Simulation summary

Q: What does PBE+D3(BJ) give for B₄N₃Sb (P-6m2)?
A: The frequency of the lowest Γ-point optical mode (negative values denote imaginary frequencies) is -600.2 cm⁻¹.

Q: What does SevenNet-l3i5 (machine-learned potential) give for Ca₂TiSnO₆ (Pmm2)?
A: The frequency of the lowest Γ-point optical mode (negative values denote imaginary frequencies) is 43.68 cm⁻¹.